DFT results

O vacancy with 2 N in place of 2 O beside it near the interface of orthorhombic HfO2(100) on amorphous SiO2, 0.7 Å from interface 1, on the orthorhombic HfO₂ side / HISS (remark: one site in one model; a metastable level in HSE06; involves a charge at which two N have bonded as N2 or its anion; includes a wider rearrangement of the stack; its depth differs with its charge; the same calculation in HSE06 missed its lab check) / transition level above valence band of orthorhombic HfO2 (+6/+5): 2.19 eV
interstitial H near the interface of orthorhombic HfO2(100) on amorphous Al2O3, 6.3 Å into the orthorhombic HfO2 from interface 2, bonded to 1 O at charge +1, bonded to 2 Hf at charge -1 / TASK (remark: one site in one model; a metastable level in HSE06; the H stays a proton, with its electrons on the stack's own atoms; its depth differs with its charge; the same calculation in HSE06 missed its lab check) / transition level above valence band of orthorhombic HfO2 (+1/0): 5.37 eV